sapphire (aluminum(III) oxide), (Y_Al + Ca_Al) complex, charge -1, atom: Ca with 6 O at 2.06 to 2.34 Å, part of the defect by r2SCAN ΔSCF (remark: such values missed their lab check, which had only other elements) -> Ca 2p binding energy minus that of calcium substituting for aluminum in charge state -1 0.08 eV, initial-state contribution to the Ca 2p core-level shift relative to substitutional Ca on the Al site in charge state -1 0.11 eV, final-state screening term in ΔEB(Ca 2p) relative to Ca_Al(q = -1) -0.03 eV
cubic yttrium sesquioxide, (Si_Y + Ca_Y) complex, charge 0, on the Y site with 6 O at 2.25 to 2.33 Å, atom: Ca with 6 O at 2.26 to 2.78 Å, part of the defect by PBEsol ΔSCF on r2SCAN geometries (remark: such values missed their lab check, which had only other elements) -> Ca 2p binding energy minus that of calcium substituting for yttrium in charge state -1 0.49 eV